triclinic Mo2O12P3 (space group P1, no. 1); HSE06; calculated bandgap energy 1.16 eV
tetragonal BrI2RbSr (space group P4/mmm, no. 123); r2SCAN+rVV10; calculated bandgap energy 4.02 eV
trigonal AgBr6CsTc (space group P312, no. 149); r2SCAN+rVV10; calculated bandgap energy 1.25 eV
tetragonal AcLaO8Pa2 (space group I-4m2, no. 119); r²SCAN; calculated bandgap energy 3.05 eV
tetragonal Ag2As2GeSiZr2 (space group P-4m2, no. 115); HSE06; calculated bandgap energy 0.00 eV
rhombohedral CrMn2O24P6Ti3 (space group R3, no. 146); HSE06; calculated bandgap energy 1.60 eV
BeCN2 (space group I-42d); HSE06; calculated bandgap energy 5.80 eV
orthorhombic NpO8Sc2Y (space group Cmmm, no. 65); HSE06; calculated bandgap energy 2.64 eV
CsFeAlH6 (space group P312); HSE06; calculated bandgap energy 2.98 eV
monoclinic Ac2Cs3NpTe6 (space group C2/m, no. 12); HSE06; calculated bandgap energy 2.00 eV
orthorhombic Fr2PdS2 (space group Immm, no. 71); HSE06; calculated bandgap energy 2.09 eV
rhombohedral Ce3N8NdSm4 (space group R-3m, no. 166); HSE06 (remark: 4f levels left out); calculated bandgap energy 0.00 eV
orthorhombic BiCr2GdO8 (space group Imm2, no. 44); HSE06; calculated bandgap energy 1.90 eV
orthorhombic O2Sr (space group Immm, no. 71); HSE06; calculated bandgap energy 4.21 eV
monoclinic Ge4Ru2Sm3 (space group C2/m, no. 12); r²SCAN (remark: 4f levels left out); calculated bandgap energy 0.00 eV
U6Fe16Si7 (space group Fm-3m); r²SCAN; calculated bandgap energy 0.00 eV
monoclinic AgLaSrTe3 (space group C2/m, no. 12); HSE06; calculated bandgap energy 1.24 eV
tetragonal BeHgSe2 (space group P-4m2, no. 115); HSE06; calculated bandgap energy 1.44 eV
trigonal Cu2LaScSn2 (space group P-3m1, no. 164); HSE06; calculated bandgap energy 0.00 eV
tetragonal IrNiScSi2 (space group I-4m2, no. 119); HSE06; calculated bandgap energy 0.00 eV
GaCrSnO6 (space group P42nm); r2SCAN+U; calculated bandgap energy 0.00 eV
HfVIrAl (space group F-43m); r²SCAN; calculated bandgap energy 0.76 eV
rhombohedral F6RuSr (space group R-3m, no. 166); HSE06; calculated bandgap energy 2.47 eV
orthorhombic Ba2PdS3 (space group Immm, no. 71); HSE06; calculated bandgap energy 0.41 eV